First-principles data

According to r²SCAN, a substitutional arsenic impurity complexed with the chlorine interstitial in diamond cubic elemental silicon in Fd-3m, no. 227 (net spin 0 μB at charge +2 and 1 μB at charge +1) (remark: one charge is never the lowest (negative U); the pair isn't bound at some charges; such barriers missed their lab check, and real ones can be far lower) has a Marcus capture barrier (electron capture at charge +2) of 0.12 eV and a Marcus capture barrier (hole capture at charge +1) of 0.03 eV. According to DD-r²SCAN, Sn on Si's site next to a vacancy of Si in α-quartz SiO2 in P3221 (net spin 0 μB at charge -2 and 1 μB at charge -3) (remark: the same atoms are lower as another defect; a lower electronic state was found; it has rearranged away from the named sites; one charge is never the lowest (negative U); an unsure charge correction; other motions may carry the capture; one vibration describes it poorly; from an extrapolated curve; such barriers missed their lab check, and real ones can be far lower) has a Marcus capture barrier (hole capture at charge -3) of 0.46 eV. According to HISS, a substitutional nitrogen impurity at the oxygen site in hafnium(IV) oxide (HfO2) in Pca2_1, no. 29 (on the O site with 4 Hf neighbours at a mean 2.18 Å, net spin 0 μB at charge +7 and 1 μB at charge +6) (remark: it has rearranged away from the named sites; a lower electronic state was found; one charge is never the lowest (negative U); an unsure charge correction; the carrier changes its orbital on the way; one vibration describes it poorly; a lower structure may be missing; such barriers missed their lab check, and real ones can be far lower) has a Marcus capture barrier (electron capture at charge +7) of 0.15 eV, a classical capture barrier from the configuration-coordinate curves (hole capture at charge +6) of 0.39 eV and a Marcus capture barrier (hole capture at charge +6) of 0.21 eV. At the r²SCAN level, a substitutional magnesium impurity at the zinc site complexed with a missing indium atom in indium gallium zinc oxide (InGaZnO4) in P2/m, no. 10 (with its cations ordered, on the In site with 6 O neighbours at a mean 2.19 Å, net spin 1 μB at charge -2 and 0 μB at charge -3) (remark: the same atoms are lower as another defect; the pair isn't bound at some charges; from an extrapolated curve; such barriers missed their lab check, and real ones can be far lower) shows a Marcus capture barrier (electron capture at charge -2) of 0.35 eV, a classical capture barrier from the configuration-coordinate curves (hole capture at charge -3) of 0.07 eV and a Marcus capture barrier (hole capture at charge -3) of 0.04 eV. According to HSE, Re on W's site in 2H-WSe2 in P63/mmc (net spin 0 μB at charge +1 and 1 μB at charge 0) (remark: the carrier changes its orbital on the way; such barriers missed their lab check, and real ones can be far lower) has a Marcus capture barrier (electron capture at charge +1) of 0.02 eV, a classical capture barrier from the configuration-coordinate curves (hole capture at charge 0) of 0.69 eV and a Marcus capture barrier (hole capture at charge 0) of 0.75 eV. According to r²SCAN, a substitutional zinc impurity in diamond (carbon) (net spin 3 μB at charge +1 and 2 μB at charge 0) (remark: the spin is unsure; the carrier changes its orbital on the way; such barriers missed their lab check, and real ones can be far lower) has a Marcus capture barrier (hole capture at charge 0) of 0.32 eV. At the r²SCAN level, a substitutional strontium impurity at the zirconium site in monoclinic zirconium(IV) oxide (net spin 1 μB at charge +1 and 0 μB at charge 0) (remark: the same atoms are lower as another defect; from an extrapolated curve; such barriers missed their lab check, and real ones can be far lower) shows a Marcus capture barrier (electron capture at charge +1) of 2.26 eV. At the HISS level, N on C's site next to a vacancy of Si in 4H-SiC in P63mc (on the hexagonal site of C and the quasi-cubic site of Si, net spin 2 μB at charge -1 and 1 μB at charge -2) (remark: such barriers missed their lab check, and real ones can be far lower) shows a Marcus capture barrier (electron capture at charge -1) of 0.23 eV. According to r²SCAN, a substitutional cobalt impurity at the aluminum site in α-aluminum(III) oxide (net spin 0 μB at charge 0 and 1 μB at charge -1, in a metastable form at charge -1) (remark: a lower electronic state was found; such barriers missed their lab check, and real ones can be far lower) has a Marcus capture barrier (electron capture at charge 0) of 0.89 eV, a classical capture barrier from the configuration-coordinate curves (hole capture at charge -1) of 1.05 eV and a Marcus capture barrier (hole capture at charge -1) of 0.86 eV. According to HISS, a substitutional tungsten impurity at the hafnium site complexed with the hydrogen interstitial in ordered Hf0.5Zr0.5O2 in Pc, no. 7 (net spin 1 μB at charge +2 and 2 μB at charge +1, in a metastable form at charge +2) (remark: the pair isn't bound at some charges; the host also self-traps holes; such barriers missed their lab check, and real ones can be far lower) has a Marcus capture barrier (hole capture at charge +1) of 1.62 eV. According to HSE, a substitutional molybdenum impurity at the indium site complexed with a missing indium atom in c-diindium trioxide (on the In site with 6 O neighbours at a mean 2.19 Å and the In site with 6 O neighbours at a mean 2.19 Å, net spin 0 μB at charge +2 and 1 μB at charge +1, in a metastable form at charge +1) (remark: one charge is never the lowest (negative U); the host also self-traps holes; from an extrapolated curve; such barriers missed their lab check, and real ones can be far lower) has a Marcus capture barrier (hole capture at charge +1) of 0.22 eV. According to HSE, a missing silicon atom complexed with the hydrogen interstitial in β-trisilicon tetranitride (net spin 0 μB at charge +1 and 1 μB at charge 0, in a metastable form at charge 0) (remark: the same atoms are lower as another defect; other motions may carry the capture; such barriers missed their lab check, and real ones can be far lower) has a Marcus capture barrier (electron capture at charge +1) of 1.39 eV. According to r²SCAN, P on O's site in β-Ga2O3 in C2/m (on the O site with 3 Ga neighbours at a mean 1.87 Å, net spin 1 μB at charge +2 and 0 μB at charge +1, in a metastable form at charge +2) (remark: one charge is never the lowest (negative U); from an extrapolated curve; such barriers missed their lab check, and real ones can be far lower) has a Marcus capture barrier (electron capture at charge +2) of 0.85 eV. According to DD-r²SCAN, Os on Ga's site in zinc-blende GaP in F-43m (net spin 0 μB at charge +1 and 1 μB at charge 0) (remark: such barriers missed their lab check, and real ones can be far lower) has a Marcus capture barrier (electron capture at charge +1) of 1.80 eV, a classical capture barrier from the configuration-coordinate curves (hole capture at charge 0) of 1.13 eV and a Marcus capture barrier (hole capture at charge 0) of 0.87 eV. At the r²SCAN level, a substitutional nickel impurity at the yttrium site in cubic yttrium sesquioxide (on the Y site with 6 O neighbours at a mean 2.28 Å, net spin 1 μB at charge 0 and 2 μB at charge -1) (remark: the carrier changes its orbital on the way; the host also self-traps holes; such barriers missed their lab check, and real ones can be far lower) shows a Marcus capture barrier (hole capture at charge -1) of 0.00 eV. At the r²SCAN level, In on Ga's site next to interstitial N in wurtzite GaN in P63mc (net spin 1 μB at charge +2 and 2 μB at charge +1) (remark: the pair isn't bound at some charges; one charge would lose its carrier to a band; from an extrapolated curve; such barriers missed their lab check, and real ones can be far lower) shows a Marcus capture barrier (electron capture at charge +2) of 1.07 eV and a Marcus capture barrier (hole capture at charge +1) of 0.20 eV. According to DD-r²SCAN, a substitutional chromium impurity at the tin site in rutile tin(IV) oxide (net spin 2 μB at charge +2 and 1 μB at charge +1) (remark: the spin is unsure; such barriers missed their lab check, and real ones can be far lower) has a Marcus capture barrier (electron capture at charge +2) of 0.59 eV, a classical capture barrier from the configuration-coordinate curves (hole capture at charge +1) of 0.02 eV and a Marcus capture barrier (hole capture at charge +1) of 0.02 eV. According to DD-r²SCAN, a substitutional tin impurity at the arsenic site in zinc-blende gallium monoarsenide (net spin 1 μB at charge 0 and 0 μB at charge -1) (remark: from an extrapolated curve; such barriers missed their lab check, and real ones can be far lower) has a Marcus capture barrier (electron capture at charge 0) of 2.19 eV, a classical capture barrier from the configuration-coordinate curves (hole capture at charge -1) of 0.12 eV and a Marcus capture barrier (hole capture at charge -1) of 0.05 eV. According to HSE, a substitutional magnesium impurity at the germanium site in alpha-quartz germanium(IV) oxide (net spin 1 μB at charge -1 and 0 μB at charge -2) (remark: other motions may carry the capture; the carrier moves to other atoms on the way, and a lower barrier may exist; such barriers missed their lab check, and real ones can be far lower) has a Marcus capture barrier (hole capture at charge -2) of 0.81 eV. According to r²SCAN, a substitutional mercury impurity at the magnesium site in magnesium monoxide (MgO) in Fm-3m, no. 225 (net spin 2 μB at charge +2 and 1 μB at charge +1) (remark: one charge would lose its carrier to a band; the carrier changes its orbital on the way; from an extrapolated curve; such barriers missed their lab check, and real ones can be far lower) has a Marcus capture barrier (hole capture at charge +1) of 0.23 eV. At the DD-r²SCAN level, a substitutional molybdenum impurity at the titanium site in rutile (titanium(IV) oxide) (net spin 0 μB at charge +2 and 1 μB at charge +1) (remark: depends on the cell's size; such barriers missed their lab check, and real ones can be far lower) shows a Marcus capture barrier (electron capture at charge +2) of 0.01 eV. At the HSE level, a substitutional chromium impurity at the boron site in c-boron monoarsenide (net spin 3 μB at charge 0 and 4 μB at charge -1) (remark: the carrier changes its orbital on the way; such barriers missed their lab check, and real ones can be far lower) shows a Marcus capture barrier (electron capture at charge 0) of 0.44 eV and a Marcus capture barrier (hole capture at charge -1) of 1.40 eV. According to HSE, a missing tungsten atom in tungstenite (tungsten(IV) sulfide) in P6_3/mmc, no. 194 (net spin 0 μB at charge 0 and 1 μB at charge -1) (remark: the carrier changes its orbital on the way; such barriers missed their lab check, and real ones can be far lower) has a Marcus capture barrier (hole capture at charge -1) of 0.07 eV. At the DD-r²SCAN level, the hydrogen interstitial in fluorite calcium difluoride (net spin 0 μB at charge +1 and 1 μB at charge 0) (remark: one charge is never the lowest (negative U); one vibration describes it poorly; other motions may carry the capture; the carrier changes its orbital on the way; from an extrapolated curve; such barriers missed their lab check, and real ones can be far lower) shows a Marcus capture barrier (hole capture at charge 0) of 0.07 eV. According to HSE, As on Ge's site next to a vacancy of Ge in diamond-cubic Ge in Fd-3m (net spin 1 μB at charge 0 and 0 μB at charge -1) (remark: the spin is unsure; other motions may carry the capture; depends on the cell's size; such barriers missed their lab check, and real ones can be far lower) has a Marcus capture barrier (electron capture at charge 0) of 0.65 eV. At the HISS level, a substitutional titanium impurity at the aluminum site in wurtzite aluminium nitride in P6_3mc, no. 186 (net spin 0 μB at charge +1 and 1 μB at charge 0) (remark: such barriers missed their lab check, and real ones can be far lower) shows a Marcus capture barrier (electron capture at charge +1) of 1.02 eV, a classical capture barrier from the configuration-coordinate curves (hole capture at charge 0) of 2.21 eV and a Marcus capture barrier (hole capture at charge 0) of 1.92 eV. According to DD-r²SCAN, a vacancy of Zn next to interstitial H in wurtzite ZnO in P63mc (net spin 2 μB at charge +1 and 1 μB at charge 0) (remark: the carrier changes its orbital on the way; such barriers missed their lab check, and real ones can be far lower) has a Marcus capture barrier (electron capture at charge +1) of 0.86 eV and a Marcus capture barrier (hole capture at charge 0) of 0.00 eV.